When InAu2Zr2 [P4_2/mnm] is calculated with HSE06, the atomic volume is 20.2 Å³ per atom. When HfSn2S2Se4 [C2/m] is calculated with rVV10, the atomic volume is 25.9 Å³ per atom.